First-principles data

According to PBEsol ΔSCF on r2SCAN+rVV10 geometries, a C atom (in C8H23OSb2Si2; bonded to 2 H, O and C) of the adsorbed product of the step O-Sb(OEt)2* + Sb(SiMe3)3 → O-Sb(OEt)(Sb(SiMe3)2)* + SiMe3(OEt) (earlier: Sb(OEt)3 binds at O-H and loses OEt as EtOH) on silanol-terminated SiO₂ (α-cristobalite, (101) face) with 4.9 single ≡Si–OH sites per nm² (adsorption density 0.61 nm⁻²) (remark: its lab check passed, but had no case like this; the product may have lower forms; less sure, as electrons probably drifted into a level that the hole pulls down) has an E_B(C 1s) (adsorbate-free surface E_vac = 0, calibrated to one experimental line) of 291.89 eV.